| Crystal | Symmetry | Case | Method | Remark | Result |
|---|---|---|---|---|---|
| indium gallium oxide (amorphous, 3 In per 1 Ga) | - | O atom (neighbours In at 2.13 Å (which has 7 O), In at 2.14 Å (5 O), In at 2.16 Å (6 O), In at 2.32 Å (6 O)), quenched structure 1, no defects | LAK ΔSCF on r2SCAN geometries | not checked against measurements; a learned potential made the glass | core-electron binding energy shift ΔCEBE of O 1s from the O mean in the defect-free film -0.27 eV |
| monoclinic zirconium dioxide | - | chlorine substituting for oxygen, Wyckoff position 4e, coordinated by 3 Zr and 1 O at an average distance of 2.21 Å | r2SCAN with HSE06 band edges | a further charge may be stable; this method missed its lab check | most positive stable charge state 1 e; minimum stable charge state 0.00 e |
| 180° domain wall on (100) in ferroelectric orthorhombic Pca2_1 Hf0.5Zr0.5O2 with Ce substituted for Hf at the wall | - | with the tetragonal pattern reversed and the polar layers in register, cations ordered in planes that alternate along c, charge 0, defect at (0, 0, 0) of the non-polar parent's cell, one defect per 51 Å² of wall, wall moving with oxygen crossing the cation plane | LDA on r2SCAN+rVV10 geometries | not checked against measurements; the wall slides freely from some places | largest overall uphill energy for the domain wall to get past the defect, easier of the two directions 0.369 eV; overall barrier to wall passage through the defect, higher-barrier direction 0.409 eV |
| H-covered Si(001)-2×1 | - | reaction SiCl2(g) + H* → SiHCl2* (insertion in a surface bond) at a surface Ge atom next to Si, 2.36 nm² slab cell | r2SCAN+rVV10 | - | interatomic distance of the newly created Si-Ge bond in the reaction product 2.38 Å; interatomic distance of the newly created Si-H bond in the reaction product 1.48 Å |
| reaction 2 Ru(EtCp)2(g) + 3 SiH2I2(g) → Ru2Si3(s) + 4 cyclo[C(CHCH3)CHCHCHCH](g) + 5 H2(g) + 3 I2(g) | - | - | CCSD(T) with measured sublimation enthalpies and rev-vdW-DF2's formation energy of the solid | - | ΔH(298 K) of reaction 6.16 eV |
| c-silicon | - | gold substitutional paired with interstitial carbon, charge -2, spin 1/2, about Cs symmetry, nucleus: Si with 1 C at 1.81 Å and 3 Si at 2.34 to 2.42 Å, 1.81 Å from the atom with the most spin | r2SCAN on HSE06 geometries | another electronic state than HSE06's; the isotropic part lacks core polarization | ²⁹Si Fermi contact term 9.66 MHz; A_dip(²⁹Si) (A∥ = A_iso + 2A_dip) -0.20 MHz |
| aqueous cleavage of the Si-C bond of Si(OH)3-CH2Cl (a cluster model of a low-k film, as made or after a plasma) by acid hydrolysis with H3O⁺ | - | 3 additional explicit waters, etchant concentration 1 mol/L, associative mechanism, alternative to the lowest-energy path located | ωB97M-V/SMD//B3LYP-D4 | this method missed its lab check; probably too high, as the hydronium must stay beside the bond | ΔG‡ at 25 °C (maximum rise in G from the reactants or any prior minimum) 202.9 kJ/mol |
| SrAg | Pnma | relaxed using the r2SCAN functional, b the shortest axis and a the longest | LAK + Boltzmann transport with a constant mean free path | the same calculation in r2SCAN missed its lab check | ordinary low-field Hall coefficient RH for B ∥ a at 295 K (negative for electrons) 3.24 ×10⁻¹⁰ m³/C; ordinary RH at 295 K (H ∥ b, low-field limit, negative if electron-like) -1.26 ×10⁻¹⁰ m³/C; low-field ordinary RH (295 K, H ∥ c) -0.145 ×10⁻¹⁰ m³/C; low-field ordinary Hall constant at 295 K, averaged over field directions (positive if hole-like) 0.611 ×10⁻¹⁰ m³/C |
| magnesium aluminate spinel | Fd-3m | sodium substituting for aluminum | DD-RSH-CAM | a charge may not be stable | FWHM at 300 K of the luminescence from electron capture by a centre of charge -1 0.85 eV |
| hafnium monosilicide (HfSi) | Pnma | silicon on the hafnium site, minimum-energy arrangement from the configurations searched | RPBE + dilute-defect thermodynamics with r2SCAN vibrations | not checked against measurements | log10 ceq (per lattice site) at 400 °C, stoichiometric composition -19.6; base-10 logarithm of the equilibrium number of defects per lattice site at 400 °C in off-stoichiometric material with 0.2 at.% excess hafnium -43.7; base-10 logarithm of the equilibrium number of defects per lattice site at 400 °C in off-stoichiometric material with 0.2 at.% excess silicon -2.7 |
| the gas-phase dissociative ionization e⁻ + SiH(NiPr2) → SiH⁺ + NiPr2 + 2 e⁻ | - | - | r2SCAN-D4//ωB97X-D3(BJ) | not checked against measurements | minimum energy thermochemically required for the reaction at 0 K 12.00 eV |
| loss of one H atom from adsorbed CHCHC(C)O to the Ru(10-15) surface, leaving CCHC(C)O* and H* | - | - | rev-vdW-DF2 | not checked against measurements | surface reaction energy ΔE, each adsorbate in its own cell -0.36 eV |
| gaseous Rh(OMe)2 | - | name: dimethoxorhodium | ωB97M-V without VV10//ωB97X-D3(BJ) | not checked against measurements | orientationally averaged static electronic polarizability 10.3 Å³ |
| the second transition state in the aqueous oxidation of the Si-H bond of Si(SiH3)(PH2)(OH)-H (a cluster model of silicon with phosphorus) by HO2⁻ | - | 3 further explicit waters, etchant at 1 mol/L, multistep oxidation; at this point: H-O forms, Si-H breaks, O-O breaks and H transfer | B3LYP-D4/C-PCM | - | interatomic distance r(Si-H) for the bond to the departing group 1.621 Å; magnitude of the imaginary frequency ν‡ 650 cm⁻¹ |
| amorphous 3:1:1 indium-gallium-zinc oxide | - | Zn atom (bonded to 4 O; 2.98 Å from the defect) at an O vacancy holding one H (charge -1; as H on metal; the missing O was bonded to 2 In and 1 Zn; nearest metals In at 1.6 Å, In at 2.1 Å, In at 2.2 Å, Zn at 2.6 Å and Zn at 3.1 Å) | LAK on r2SCAN geometries | such values missed their lab check; a learned potential made the glass; it may ionize in a larger cell; metals trap two of the electrons, and in HSE06 such forms are almost never as stable as charge +1 | ⁶⁷Zn quadrupolar coupling constant C_Q 21.4 MHz |
| gas-phase reaction GaMe2(CH2tBu) → GaMe2 + CH2tBu | - | - | a collision-limit estimate on r2SCAN-D4//PBE0-D3(BJ) | not checked against measurements | upper bound on log10(k∞/s⁻¹) at 200 °C -11.0; upper bound on log10(k∞/s⁻¹) at 300 °C -5.7; upper bound on log10(k∞/s⁻¹) at 400 °C -1.9 |
| gas-phase reaction e + CH2FCH2F → CH2FCHF + H⁺ + 2e | - | parent molecule: 1,2-difluoroethane | r2SCAN-D4//ωB97X-D3(BJ) | - | minimum energy thermochemically required for the reaction at 0 K 17.56 eV |
| PtAl | P213 | platinum on the aluminum site | r2SCAN | - | relaxation volume in a 216-site supercell 4.3 Å³; shortest defect–Pt distance 2.73 Å; QTAIM charge of the Pt defect atom -0.65 e |
| OSG network (SiCOH) of composition Si32C16O48H32 whose bridging units are 25% CH2 | - | one He atom | PBE0-D3(BJ) on r2SCAN+rVV10 geometries | not checked against measurements; the glass is a bond-switching model | E_sol (most stable site, vs. free gas, < 0 if bound, median of 5 cells) -0.04 eV |
| 4H-silicon carbide | - | cadmium substituting for silicon, 4H polytype, Si(h) site, q = -2, no phonon-carrier scattering, defect concentration 1×10²⁰ cm⁻³, T = 300 K, RTA | r2SCAN + T-matrix and Boltzmann transport | this method missed its lab check on dopants that give free carriers; the defect's scattering is probably a little low | frequency up to which the spectral thermal conductivity integrates to 50% of κ_lat 2.6 THz; phonon mean free path at 50% cumulative thermal conductivity 980 nm |
| L12 scandium trialuminide | Pm-3m | rhenium substituting for aluminum | PBEsol | not checked against measurements | Ω_rel -1.3 Å³; minimum dE_f/dε over defect orientations for biaxial tensile strain in the (001) plane 0 meV/%; maximum dE_f/dε over defect orientations for biaxial tensile strain in the (001) plane 35 meV/%; minimum ∂E_form/∂ε over orientations, uniaxial tension along [100] with lateral relaxation -14 meV/%; highest slope of formation energy vs. tensile strain among defect orientations, uniaxial stress along [100] 14 meV/% |
| the gas-phase dissociation PCl2 → PCl + Cl | - | - | r2SCAN-D4//ωB97X-D3(BJ) | not checked against measurements | BDE(0 K) 3.38 eV |
| aqueous-phase scission of the Si-O linkage by H2SO4 in the Si(CH3)3-OSiH3 cluster representing a low-κ SiCOH dielectric | - | 3 more waters included explicitly, 1 mol dm⁻³ etchant with its components already associated, proceeds directly with no adduct | LC-ωPBE-D3(BJ)/SMD//B3LYP-D4 | this method missed its lab check | ΔG‡ at 25 °C (maximum rise in G from the reactants or any prior minimum) 92.8 kJ/mol; log10 of the per-bond transition state theory rate in s⁻¹ at 25 °C with 1 M preformed etchant complex -3.5 |
| gas-phase reaction SiHCl3 → SiHCl2 + Cl | - | - | a collision-limit estimate on r2SCAN-D4//PBE0-D3(BJ) | not checked against measurements | upper bound on log10(k∞/s⁻¹) at 200 °C -32.0; upper bound on log10(k∞/s⁻¹) at 300 °C -23.3; upper bound on log10(k∞/s⁻¹) at 400 °C -17.3 |